Calculations on a (110) film of Pd2AgSb (about 9 Å thick (on the ordered crystal's own axes), with Au for the outermost Ag) with BLYP yield a WF of 4.49 eV.
With DFT-LDA, we obtain for Ni2Ag2In5Bi (11-20) (P3m1, No. 156) (4.5 Å thin film) a WF of 4.28 eV.
Calculations on Fe5Pt3PdNi (110) (P4mm, No. 99) (7.5 Å thin film) with HSE (remark: doubtful) yield a WF of 4.66 eV.
With HSE, we obtain for the (100) surface of La2Cu2O5 (Pbam) (5.4 Å film) (remark: doubtful) a WF of 3.73 eV.
With HSE, we obtain for a slab model of the (010) surface of Sc2ZrNiAu2Al3 (~12 Å thick ({10-10} of the parent hexagonal lattice), outermost Au replaced by Ag) a WF of 3.74 eV.
With GGA-PBEsol, we obtain for the (010) surface of TiNb2Mo3 (Cmm2) (11.3 Å film) a WF of 4.60 eV.
Calculations on Y3ZnAl2 (10-10) (P-3m1, No. 164) (4.4 Å thin film) with HSE yield a WF of 3.26 eV.
Calculations on Ba6NO3F2 (010) (C2/m, No. 12) (11.7 Å thin film) with vdW-DF3-opt2 yield a WF of 2.47 eV.
With GGA-PBEsol, we obtain for SrAgCrTe3 (010) (P2_1/m, No. 11) (4.2 Å thin film) a WF of 4.45 eV.
With HSE, we obtain for HfZrSn (10-10) (P-62m, No. 189) (13.3 Å thin film) a WF of 3.84 eV.
With r2SCAN+SOC, we obtain for ScAuGa (11-20) (P6_3/mmc, No. 194) (4.4 Å thin film) a WF of 4.30 eV.
Calculations on Ca2Mg2Cu (11-20) (R-3m, No. 166) (5.2 Å thin film) with HISS yield a WF of 3.02 eV.
With r²SCAN, we obtain for TaNb2Mo3 (001) (Pmma, No. 51) (9.6 Å thin film) a WF of 3.78 eV.
Calculations on BaIr (11-20) (R-3m, No. 166) (6.5 Å thin film) with GGA-PBEsol yield a WF of 2.41 eV.
With v2-sregTM, we obtain for a slab model of the (001) surface of ZrNb2Mo2 (approximately 9 Å thick, indexed in the unit cell of the ordered structure) a WF of 4.55 eV.
Calculations on Ag5Cu (110) (P4/mmm, No. 123) (8.1 Å thin film) with HISS yield a WF of 4.08 eV.
Calculations on SrPdNiZn (11-20) (R3m, No. 160) (4.3 Å thin film) with HSE yield a WF of 3.68 eV.
Calculations on a slab model of the (11-20) surface of Ta3TiC4 (~8 Å slab cut parallel to {110} of the cubic parent structure, with Nb occupying the outermost Ta sites) with HSE yield a WF of 3.79 eV.
With vdW-DF-C09, we obtain for Mn6FeCo5 (001) (Immm, No. 71) (11.9 Å thin film) a WF of 4.67 eV.
With mTASK, we obtain for MgNi2As (010) (Cmcm, No. 63) (4.8 Å thin film) a WF of 3.55 eV.
With GGA-PBEsol, we obtain for AgCuSn (100) (I4/mmm, No. 139) (8.2 Å thin film) a WF of 4.41 eV.
Calculations on InAu2Sb (11-20) (P-6m2, No. 187) (4.3 Å thin film) with DFT-LDA yield a WF of 4.57 eV.
Calculations on Y4RuNi3 (110) (P4/mmm, No. 123) (11.8 Å thin film) with r²SCAN yield a WF of 3.38 eV.
With HISS, we obtain for ZrCo4Ge6 (001) (I-42m, No. 121) (12.8 Å thin film) a WF of 5.27 eV.
Calculations on Pt2PdGe4 (10-11) (R-3m, No. 166) (10.2 Å thin film) with GAM yield a WF of 4.45 eV.
With DFT-LDA, we obtain for Ru2GeSi (001) (P2_1, No. 4) (9.5 Å thin film) a WF of 4.85 eV.
With rVV10, we obtain for a sheet of V3Te2 (I4/mmm) (1 layer) a WF of 4.01 eV.
Calculations on the (11-20) surface of SrAl (R-3m) (6.7 Å film) with GGA-PBEsol yield a WF of 3.17 eV.
With HSE, we obtain for a slab model of the (11-20) surface of CaNiSi2 (approximately 8 Å thick, indexed in the unit cell of the ordered structure) a WF of 4.03 eV.
Calculations on FeCoGaSi (110) (F-43m, No. 216) (3.9 Å thin film) with HSE (remark: doubtful: the cells may be in different spin or electronic states, so their differences needn't come from the stated change) yield a WF of 4.32 eV.
Calculations on Ba2P (001) (Fd-3m, No. 227) (13.1 Å thin film) with DFT-LDA yield a WF of 2.46 eV.
Calculations on the (001) surface of SrAg2AlSe4 (I222) (7.8 Å film) with SG4 yield a WF of 5.64 eV.